Simulation summary

According to r2SCAN, orthorhombic Pt5 Si4 Sr2 (Fmmm) has a nearest neighbours (Pt–Si) of 2.45 Å and a nearest neighbours (Sr–Si) of 3.26 Å.